crystal & symmetry & theory & shear modulus [GPa] & Young's modulus [GPa] & experimental value \\
\hline
NaCl-type PrBi & - & DFT (r2SCAN) & 32 & 80 & - \\
Sc4P3Te & P63/mmc & DFT (r2SCAN) & 64 & 157 & - \\
orthorhombic sodium silver antimonide Na2AgSb & Cmcm & DFT (r2SCAN) & 16 & 40 & - \\
orthorhombic Mg1 O7 S2 & P212121 & DFT (r2SCAN) & 27 & 67 & - \\
orthorhombic potassium iron oxide KFeO2 & Immm & r2SCAN+U & 15 & 40 & - \\
orthorhombic Ag1 O13 P4 Ta1 & P212121 & DFT (r2SCAN) & 28 & 67 & - \\
cubic intermetallic Y3Ni6Cu2 & Im-3m & DFT (r2SCAN) & 55 & 143 & - \\
orthorhombic praseodymium copper silicide Pr3CuSi3 & Imm2 & DFT (PBEsol) & 44 & 112 & - \\
monoclinic Na2 O10 Te2 U1 & C2/m & r2SCAN+rVV10 & 39 & 96 & - \\
rhombohedral intermetallic Ti7Sn4 & R-3m & DFT (r2SCAN) & 46 & 121 & - \\
RbK3Os2O6 & P-3 & DFT (r2SCAN) & 6 & 18 & - \\
MgRh2Ge & Fm-3m & r2SCAN+rVV10 & 83 & 218 & - \\
CaCu3V4O12 & Im-3 & DFT (r2SCAN) & 124 & 317 & - \\
hexagonal intermetallic LaPt3Zn2 & P6/mmm & DFT (r2SCAN) & 72 & 188 & - \\
monoclinic Ag2 O3 Te1 & P21/c & r2SCAN+rVV10 & 11 & 30 & - \\
rhombohedral I2 La2 Sb1 & R-3m & r2SCAN+rVV10 & 12 & 32 & - \\
Sn(SCN)2 & P-1 & r2SCAN+rVV10 & 8 & 21 & - \\
tetragonal chromium silicide Cr3Si4 & I4/mmm & DFT (r2SCAN) & 168 & 402 & - \\
Zr6P2O & C2/m & DFT (r2SCAN) & 74 & 190 & - \\
cubic O1 S3 Zn4 & P-43m & DFT (r2SCAN) & 37 & 97 & - \\
monoclinic intermetallic Sr2MgAg2 & C2/c & DFT (r2SCAN) & 15 & 40 & - \\
rhombohedral barium zirconium oxide Ba4ZrO6 & R-3c & DFT (r2SCAN) & 39 & 101 & - \\
orthorhombic nickel ruthenium silicide Ni3RuSi2 & Pmc21 & DFT (r2SCAN) & 85 & 228 & - \\
tetragonal intermetallic Ag7Ga & P4/mmm & DFT (r2SCAN) & 26 & 73 & - \\
triclinic yttrium rhodium fluoride Y11RhF36 & P1 & DFT (r2SCAN) & 46 & 121 & - \\
InZr2S4 & P2/m & r2SCAN+rVV10 & 20 & 52 & - \\
C54 TiSi2 & Fddd & DFT (PBEsol) & 120 & 286 & shear modulus = 115 GPa, Young's modulus = 260 GPa \\
orthorhombic magnesium copper arsenide MgCuAs & Pnma & DFT (r2SCAN) & 41 & 106 & - \\
AgCuIn2Sn2S8 & Imm2 & DFT (r2SCAN) & 28 & 75 & - \\
orthorhombic sodium silver selenide Na3AgSe2 & Ibam & DFT (r2SCAN) & 12 & 31 & - \\
monoclinic ruthenium oxide RuO4 & C2/c & r2SCAN+rVV10 & 12 & 28 & - \\
Sc4Ga2N & I4/mmm & r2SCAN+rVV10 & 46 & 120 & - \\